Hf3Pb2C2 (space group P-6m2) by r2SCAN -> bulk modulus 112 GPa
HgRh2S4 (space group No. 10) by r2SCAN -> bulk modulus 52 GPa
Ca7Cd2Se3S6 (space group No. 164) by r2SCAN+rVV10 -> bulk modulus 64 GPa
Cs2Ir2PtGe3 (space group No. 63) by r2SCAN -> bulk modulus 34 GPa
Pd12P11S13 (space group P1) by r2SCAN -> bulk modulus 54 GPa
mercuric molybdate (HgMoO4) (space group No. 2) by r2SCAN+U -> bulk modulus 65 GPa
Tl2WO4 (space group P-1) by r2SCAN+U -> bulk modulus 29 GPa
CsSr3Nb8O16 (space group No. 2) by r2SCAN -> bulk modulus 136 GPa
monoclinic zirconium(IV) oxide (space group No. 14) by r2SCAN -> bulk modulus 190 GPa [measured: bulk modulus 210 GPa (ZrO2 type, 7-coordinated)]
Ti3Cu16O (space group No. 147) by r2SCAN -> bulk modulus 159 GPa
ScCo3B (space group No. 221) by r2SCAN -> bulk modulus 165 GPa
Pa3AsN4 (space group No. 63) by r2SCAN -> bulk modulus 154 GPa